First-principles data

When K (Im-3m) is calculated with r2SCAN, the net moment is 0.0 μB/atom. When CrMn6Ge6 (P6/mmm) is calculated with r2SCAN, the net moment is 0.8 μB/atom.